tetragonal hafnium tin antimonide Hf2SnSb3 (space group No. 115), +1.5% biaxial strain in the (100) plane; HISS; calculated band gap 0.00 eV
hexagonal intermetallic Ti3Ir2Ga3 (space group No. 189), on the lattice of Ti3Co2Ga3; r²SCAN+rVV10; calculated band gap 0.00 eV